First-principles data

Y4In2Se7 (C2/m), (023) surface plane / r2SCAN+rVV10 (remark: perhaps lowered by a distortion) / surface energy 0.73 J/m²
WC-type HfS (P-6m2), (10-10) surface plane / r2SCAN+rVV10 / surface energy 2.00 J/m²
Cs3Ga7Si6Sb4 (F-43m), (110) surface plane / r2SCAN+rVV10 / surface energy 0.75 J/m²
Sc2Mg3Si3 (P6_3/mcm), (10-13) surface plane / DFT (r2SCAN) / surface energy 1.06 J/m²